compound; space group; system; theory; remark; typical nearest-neighbor distance d(Ti–Ti) [Å]; typical dNN(Ti→Al) [Å]; typical nearest-neighbor distance d(Al–Al) [Å]
Al₃Ti; I4/mmm, tetragonal; antisite mixing between the sublattices, D0₂₂, long-range order parameter S = 0.00 (S = 1 fully ordered, S = 0 random), ferromagnetic starting moments; PBEsol; "a cell changed shape, which a film might not allow; relaxed without spin"; 2.80; 2.75; 2.78